First-principles data

PET-OMat-S (machine-learned potential) run on AlTaNbMo3 (Cmm2) finished: lowest optical phonon at the zone centre (negative if imaginary) = 43.48 cm⁻¹
r2SCAN run on HfTiN2 (P4/mmm), +0.8% uniaxial strain along [110] finished: lowest optical phonon at the zone centre (negative if imaginary) = 202.8 cm⁻¹
PBEsol run on TaNbTe8 (P422) finished: lowest optical phonon at the zone centre (negative if imaginary) = 56.07 cm⁻¹
PBE run on hexagonal MoPb2 (P6_222, No. 180) finished: lowest optical phonon at the zone centre (negative if imaginary) = 43.24 cm⁻¹
GFN1-xTB (tight binding) run on Ga5NAs4 (R3m) finished: lowest optical phonon at the zone centre (negative if imaginary) = 34.60 cm⁻¹
CHGNet 0.3.0 (machine-learned potential) run on InGaTe2 (R-3m) finished: lowest optical phonon at the zone centre (negative if imaginary) = -48.49 cm⁻¹
PBE run on CuPt-ordered InGaAs2 (R3m), -1% biaxial strain in the (0001) plane finished: lowest optical phonon at the zone centre (negative if imaginary) = 48.44 cm⁻¹
PBE run on NaTl-type LiGa finished: lowest optical phonon at the zone centre (negative if imaginary) = 164.1 cm⁻¹
r2SCAN run on trigonal MgCuSSe (P3m1, No. 156) finished: lowest optical phonon at the zone centre (negative if imaginary) = 65.12 cm⁻¹
SevenNet-l3i5 (machine-learned potential) run on rhombohedral ordered Li0.5Na1.5O (R-3m, No. 166) finished: lowest optical phonon at the zone centre (negative if imaginary) = -86.28 cm⁻¹
LDA run on trigonal ScAl2N3 (P3m1, No. 156) finished: lowest optical phonon at the zone centre (negative if imaginary) = 120.7 cm⁻¹
PET-OMAD-S (machine-learned potential) run on tetragonal ordered Ge0.1Si0.9 (I-4m2, No. 119) finished: lowest optical phonon at the zone centre (negative if imaginary) = 87.87 cm⁻¹
PET-OMat-S (machine-learned potential) run on tetragonal ordered Cd0.5Hg0.5Se (P-4m2, No. 115), -4.5% biaxial strain parallel to (001) finished: lowest optical phonon at the zone centre (negative if imaginary) = 23.25 cm⁻¹
MACE-MPA-0+D3(BJ) (machine-learned potential) run on cubic Sr2HfGeO6 (Fm-3m, No. 225) finished: lowest optical phonon at the zone centre (negative if imaginary) = -100.5 cm⁻¹
PET-MAD-S 1.6+D3(BJ) (machine-learned potential) run on orthorhombic HgBe3S2Se2 (Pmm2, No. 25) finished: lowest optical phonon at the zone centre (negative if imaginary) = 27.94 cm⁻¹
PET-OMat-S (machine-learned potential) run on orthorhombic TaIrO4 (Pmmm, No. 47) finished: lowest optical phonon at the zone centre (negative if imaginary) = 37.74 cm⁻¹
PBEsol run on cubic Mg4GeSiO8 (F-43m, No. 216) finished: lowest optical phonon at the zone centre (negative if imaginary) = 196.5 cm⁻¹, mean electronic relative permittivity = 3.270, long-wavelength refractive index (mean over directions) = 1.808, birefringence (extraordinary less ordinary index) = 0.000
PET-OMAD-S (machine-learned potential) run on trigonal Pb3SeTe2 (P-3m1, No. 164) finished: lowest optical phonon at the zone centre (negative if imaginary) = 42.52 cm⁻¹
GFN1-xTB (tight binding) run on hcp Ag finished: lowest optical phonon at the zone centre (negative if imaginary) = 65.80 cm⁻¹
PET-MAD-S 1.6 (machine-learned potential) run on trigonal Ge3SSe2 (P-3m1, No. 164) finished: lowest optical phonon at the zone centre (negative if imaginary) = -121.3 cm⁻¹
PBEsol run on CsCl-type LiHg (Pm-3m, No. 221), [110] axis strained uniaxially by -0.75% finished: lowest optical phonon at the zone centre (negative if imaginary) = 278.5 cm⁻¹
PET-MAD-S 1.6 (machine-learned potential) run on trigonal Hg6SSe5 (P3m1, No. 156) finished: lowest optical phonon at the zone centre (negative if imaginary) = 16.79 cm⁻¹
PBE run on tetragonal Li2Be2CTe (P4mm, No. 99) finished: lowest optical phonon at the zone centre (negative if imaginary) = 70.95 cm⁻¹
MACE-MPA-0 (machine-learned potential) run on trigonal PdPtSbBi (P3m1, No. 156) finished: lowest optical phonon at the zone centre (negative if imaginary) = 62.58 cm⁻¹
MACE-MPA-0 (machine-learned potential) run on Au2SiP2 (Cmcm) finished: lowest optical phonon at the zone centre (negative if imaginary) = -133.5 cm⁻¹
SevenNet-0 (machine-learned potential) run on Sr2CaZr3O9 (Cmmm) finished: lowest optical phonon at the zone centre (negative if imaginary) = -155.4 cm⁻¹
LDA run on trigonal ordered Ge0.25Si0.75 (P3m1, No. 156), +1% biaxial strain parallel to (10-10) finished: lowest optical phonon at the zone centre (negative if imaginary) = 89.10 cm⁻¹
r2SCAN run on GaN, free-standing 2D crystal (remark: doubtful) finished: lowest optical phonon at the zone centre (negative if imaginary) = 288.2 cm⁻¹
LDA run on InScN2 (P4/mmm) finished: lowest optical phonon at the zone centre (negative if imaginary) = 149.1 cm⁻¹
PBE run on rhombohedral HgCdSeTe (R3m, No. 160), in the unit cell of HgZnSeTe finished: lowest optical phonon at the zone centre (negative if imaginary) = 11.21 cm⁻¹
PET-OMat-S (machine-learned potential) run on orthorhombic Ga2Al2Sb3As (Fmm2, No. 42) finished: lowest optical phonon at the zone centre (negative if imaginary) = 63.39 cm⁻¹
PBEsol run on MgAgAs-type LuAuSn, pressure: 1 GPa finished: lowest optical phonon at the zone centre (negative if imaginary) = 136.4 cm⁻¹